B hopping along the Rh/TiN coincidence interface (Rh(111) ∥ TiN(111), Ti-terminated), matched at 16:13 surface cells, rotated by 13.9°, TiN strained by -0.4% and -0.4%
functional: PBEsol
remark: the same calculation in r2SCAN missed its lab check; an idealized interface
energy of substitutional B relative to the lowest-energy B configuration there: 1.02 eV
interstitial B energy relative to the most stable B site there: 0.00 eV